First-principles data

[r2SCAN meta-GGA] polar o-phase ZrO2 (Pca21, No. 29) with anion-site fractions of 1.56% N and 1.56% Cl, stress-free, Zr32O62NCl cell (remark: not checked against measurements): mean optical permittivity = 5.12
[r2SCAN+rVV10] t-phase ZrO2 (space group P42/nmc) with 6.25 cation% Ca and 6.25 cation% Mo, stress-free, one quasi-random Zr28Ca2Mo2O64 cell (remark: not checked against measurements): mean optical permittivity = 5.11
[r2SCAN+rVV10] Pca2₁ Hf0.5Zr0.5O2 with Ba on 3.12% and W on 3.12% of the cation sites, stress-free, one quasi-random Hf15Zr15BaWO64 cell (remark: not checked against measurements): mean optical permittivity = 4.95
[r2SCAN meta-GGA] polar orthorhombic (Pca21) HfO2 with C on 3.12% of the anion sites and compensating vacancies on 3.12% of the O sites, stress-free, Hf32C2O60 cell (remark: not checked against measurements): mean optical permittivity = 5.28